Simulation summary

With PBEsol, we obtain for ordered Cs0.5K0.5InPb in P4mm, tetragonal (strained +3.38% in shear between [100] and [001]) a strain-induced change in total energy of 0.726 meV per atom and a τ of 0.185 GPa.
Calculations on hexagonal Ni3N (+2.4% biaxial (10-10) strain at constant perpendicular cell length) with PET-OMAD-S (machine-learned potential) yield a strain-induced change in total energy of 15.23 meV per atom and an average in-plane stress (tensile positive) of 10.06 GPa.
Calculations on ordered AlP0.6As0.4 in R3m, rhombohedral ((0001) biaxial strain, ε = +1.2%) with r2SCAN-L yield a strain-induced change in total energy of 3.606 meV per atom and an average in-plane stress (tensile positive) of 2.194 GPa.
Calculations on Al2NP in P3m1, trigonal ((11-20) biaxial strain, ε = +1.6%) with GAM yield a strain-induced change in total energy of 5.561 meV per atom and an average in-plane stress (tensile positive) of 3.688 GPa.
With WC, we obtain for LaNbO4 in I41/a, tetragonal (+1.6% biaxial (001) strain at constant perpendicular cell length) a strain-induced change in total energy of 6.784 meV per atom and an average in-plane stress (tensile positive) of 4.703 GPa.
Calculations on KCuO in I4/mmm, tetragonal ((001) biaxial strain, ε = +3%) with r²SCAN yield a strain-induced change in total energy of 8.202 meV per atom and an average in-plane stress (tensile positive) of 2.085 GPa.
Calculations on RbKCaSnO4 in P2/m, monoclinic (+3% biaxial (001) strain at constant perpendicular cell length) with PBEsol yield a strain-induced change in total energy of 17.45 meV per atom and an average in-plane stress (tensile positive) of 5.747 GPa.
Calculations on CsPb2F5 in I4/mmm, tetragonal (uniaxially strained by +1.6% along [100], zero transverse strain) with PET-MAD-S 1.6+D3(BJ) (machine-learned potential) yield a strain-induced change in total energy of 1.348 meV per atom and a σ_uniaxial (tensile > 0) of 1.407 GPa.
With LDA, we obtain for LiBeAs in P4/nmm, tetragonal ((100) biaxial strain, ε = -3%) a strain-induced change in total energy of 13.21 meV per atom and an average in-plane stress (tensile positive) of -5.420 GPa.
Calculations on hexagonal diamond Si in P63/mmc, hexagonal (strained +3% in shear between [1-100] and [0001]) with LDA yield a strain-induced change in total energy of 2.660 meV per atom and a τ of 1.434 GPa.
Calculations on CaZrHf2O7 in C2, monoclinic (+2% biaxial (001) strain at constant perpendicular cell length) with r2SCAN+rVV10 yield a strain-induced change in total energy of 9.969 meV per atom and an average in-plane stress (tensile positive) of 5.122 GPa.
Calculations on Rb2BiSbO4 in C2, monoclinic (uniaxially strained by +3% along [100], zero transverse strain) with r2SCAN+SOC yield a strain-induced change in total energy of 2.754 meV per atom and a σ_uniaxial (tensile > 0) of 1.337 GPa.
Calculations on GaAl2P2As in I-4m2, tetragonal (uniaxially strained by +4.5% along [110]) with PBEsol+D3 yield a strain-induced change in total energy of 11.13 meV per atom and a σ_uniaxial (tensile > 0) of 3.972 GPa.
Calculations on MgAlIn2 in I-4m2, tetragonal (+3% biaxial (001) strain at constant perpendicular cell length) with TM (remark: doubtful) yield a strain-induced change in total energy of 13.19 meV per atom.
With PET-MAD-S 1.6 (machine-learned potential), we obtain for HfTaGaC in P-3m1, trigonal ((11-20) biaxial strain, ε = -0.5%) a strain-induced change in total energy of 0.863 meV per atom and an average in-plane stress (tensile positive) of -1.756 GPa.
With LDA, we obtain for ordered Mg0.5Zn0.5Se in P-4m2, tetragonal (+2.25% biaxial (001) strain at constant perpendicular cell length) a strain-induced change in total energy of 8.742 meV per atom and an average in-plane stress (tensile positive) of 2.631 GPa.